formula, space group, method, remark, elastic-constant Debye temperature TD [K]
K3NaS2, "P-4m2, No. 115", GGA-PBEsol, -, 230.9
As2GaIn5Sb4, "C2, No. 5", SOGGA, -, 211.4
MgZnSe2, Pmn21, GGA-PBEsol, -, 223.1
Al2GaSb3, "C222, No. 21", PET-OMAD-S (machine-learned potential), -, 265.8
Cu3Se3TaTe, "R3m, No. 160", GGA-PBEsol, -, 225.9
GeO4Sn, "Cmmm, No. 65", r²SCAN, -, 638.8
InTa3, "P4/mmm, No. 123", SOGGA, -, 299.6
AuInLaPd, "R3m, No. 160", GGA-PBEsol, -, 194.2
Br6Li2NaSb, "R-3, No. 148", GGA-PBEsol, -, 158.7
Li3PSe4, I-42m, GGA-PBEsol, -, 182.6
CuScO2, C2/m, r²SCAN, -, 465.1
LiNa2O3, "Cm, No. 8", MACE-MPA-0 (machine-learned potential), -, 245.7
Al3Ga3Y2, "Pmmm, No. 47", GGA-PBEsol, -, 398.1
AsGe4Li4P3, "R3m, No. 160", HSE, -, 333.3
LiSnY2, "P4/mmm, No. 123", HSE, -, 300.2
Ge4LuTa, "Amm2, No. 38", GGA-PBEsol, doubtful: it relaxed to a cell whose proportions differ from the given one's by over 8%, 333.8
PtTa5, "Cmmm, No. 65", r²SCAN, -, 264.4
TiPtSi, P-62m, r²SCAN, -, 425.6
AlInZr2, "P4/mmm, No. 123", GGA-PBEsol, -, 352.3
PdPt, "P-6m2, No. 187", GGA-PBEsol, -, 256.4
AgCaO4P, "I-4, No. 82", GGA-PBEsol, -, 197.1
CuRu2Ta, "I-4m2, No. 119", HSE, -, 381.1
AlBaInTe4, "P4/nbm, No. 125", GGA-PBEsol, -, 155.3
MoV, "Pm-3m, No. 221", GGA-PBEsol, -, 412.1
Al2RhRu, "P4/mmm, No. 123", r²SCAN, -, 555.8
BaLaTe2, "R-3m, No. 166", vdW-DF-cx, -, 196.7
AlLiMg2Se4, "Cm, No. 8", GGA-PBEsol, -, 241.2
Mg5STe4, "I-4m2, No. 119", GGA-PBEsol, -, 196.7
NiO2Zn, "Pmmm, No. 47", SevenNet-0 (machine-learned potential), -, 471.1
Hf2NiS4, "Cm, No. 8", MACE-MPA-0+D3(BJ) (machine-learned potential), -, 319.7
Al2NiTi, "P4/mmm, No. 123", r²SCAN, -, 579.5
GaH5K2, "P4/mmm, No. 123", PBEsol+D3(BJ), -, 383.6